DFT results

HSE06+D3(BJ) predicts that Ga8Se3S5 (space group P1, No. 1) has a computed widest gap near the Fermi level of 2.174 eV and a computed gap between filled and empty levels of 2.174 eV.
HSE06 gives a neutral vacancy on the chromium sublattice in CrAgSrSe3 (space group P21/m, No. 11) (periodic cell with 24 atoms) (remark: doubtful: the moment doesn't fit the electron count, so bands are partly filled on this k-mesh) a computed widest gap near the Fermi level of 0.855 eV, a computed gap between filled and empty levels of 0.000 eV, a net spin moment of the cell of 7 μB and a largest spin moment on one atom of 3.183 μB.
r2SCAN+D3(BJ) gives germanium-site gallium (site 2 of 2) in HfGe3O8 (space group C2/m, No. 12) (on 1 of 9 sublattice sites) a computed widest gap near the Fermi level of 3.005 eV and a computed gap between filled and empty levels of 0.000 eV.
HSE06 predicts that a neutral vacancy on the aluminum sublattice (site 4 of 7) in Al7P4As3 (space group Cm, No. 8) (periodic cell with 42 atoms) has a computed widest gap near the Fermi level of 1.058 eV, a computed gap between filled and empty levels of 0.571 eV, a net spin moment of the cell of 3 μB and a largest spin moment on one atom of 0.386 μB.
When undoped Al0.25Ga0.25In0.5P (alloy, F-43m) is measured, the band gap is 2.25 eV (disordered alloy, at direct-indirect crossover composition). mBEEF gives a neutral P vacancy (next to 1 Ga and 3 In) in In2GaAlP4 (space group Pc) (32-atom cell) a computed widest gap near the Fermi level of 0.978 eV and a computed gap between filled and empty levels of 0.000 eV.
HSE06 predicts that silicon-site aluminum (site 4 of 5) in GeSi7 (space group Pmma, No. 51) (on 1 of 28 sublattice sites) has a computed widest gap near the Fermi level of 0.770 eV and a computed gap between filled and empty levels of 0.000 eV.
DD-PBE0 gives germanium-site tantalum in Ge2N2O (space group Cm, No. 8) (on 1 of 12 sublattice sites) a computed widest gap near the Fermi level of 3.381 eV, a computed gap between filled and empty levels of 1.647 eV, a net spin moment of the cell of 1 μB and a largest spin moment on one atom of 0.368 μB.
PBEsol+D3 predicts that gallium-site cadmium (site 3 of 7) in AlGa7Te2Se6 (space group P3m1, No. 156) (on 1 of 28 sublattice sites) has a computed widest gap near the Fermi level of 0.398 eV and a computed gap between filled and empty levels of 0.000 eV.
As measured, Si3N4 (amorphous) has a band gap of 5.0 eV (298 K). mBJ gives β-Si3N4 a computed widest gap near the Fermi level of 5.821 eV and a computed gap between filled and empty levels of 5.821 eV.
HISS predicts that sulfur-site tellurium in a sheet of BiInS (on 1 of 12 sublattice sites) has a computed widest gap near the Fermi level of 2.199 eV and a computed gap between filled and empty levels of 2.199 eV.
r2SCAN gives zinc-site aluminum (site 1 of 2) in Zn2Hg3Mg2Te7 (space group P1, No. 1) (on 1 of 4 sublattice sites) a computed widest gap near the Fermi level of 0.846 eV and a computed gap between filled and empty levels of 0.000 eV.
HSE06 gives a neutral sulfur-on-selenium antisite (3-fold site) in a sheet of Sb6S4Se2Te3 (periodic cell with 30 atoms) a computed widest gap near the Fermi level of 1.014 eV and a computed gap between filled and empty levels of 1.014 eV.
As measured, ZnAg2GeS4 (phase not stated) has a band gap of 2.5 eV (powder). HSE06 gives ZnAg2GeS4 (space group Pmn21, No. 31) a computed widest gap near the Fermi level of 1.898 eV and a computed gap between filled and empty levels of 1.898 eV.
Experimentally, undoped Se (gray, helical chains, P3121) has a band gap of 1.84 eV. r2SCAN+rVV10 gives a neutral selenium interstitial in Se (space group P212121, No. 19) (periodic cell with 32 atoms) a computed widest gap near the Fermi level of 1.436 eV and a computed gap between filled and empty levels of 1.436 eV.
PBEsol gives double perovskite NbGdSr2O6 a computed widest gap near the Fermi level of 2.983 eV and a computed gap between filled and empty levels of 2.983 eV.
HSE06 predicts that a neutral vacancy on the tellurium sublattice (site 3 of 3) in HgCd5Se3Te3 (space group P3m1, No. 156) (periodic cell with 36 atoms) has a computed widest gap near the Fermi level of 0.785 eV and a computed gap between filled and empty levels of 0.785 eV.